Calculated properties

With PET-MAD-S 1.6 (machine-learned potential), we obtain for Cs2PbO3 (Cmc2_1, no. 36) (under uniaxial strain of -1% in the [001] direction) a volume of 22.5 Å³/atom.
With PET-MAD-S 1.6 (machine-learned potential), we obtain for W2MoO9 (P4/mmm, no. 123) a volume of 13.7 Å³/atom.